When NiMn4O8 in C2/m is calculated with r²SCAN+U, the worst-axis ρ_0λ is 55.9 ×10⁻¹⁶ Ω m² and the transport spin polarisation is 100 %.

We ran r²SCAN+rVV10 on Sr2InSbP in P21/m and found that its worst-axis ρ_0λ is 67.6 ×10⁻¹⁶ Ω m².